| compound | symmetry | system | functional | substitution energy [eV] |
|---|---|---|---|---|
| Co3NiSi8 | Pm-3m | Ru substituting for Ni, 1 in 4 | PET-OMat-S (machine-learned potential) | 0.8 |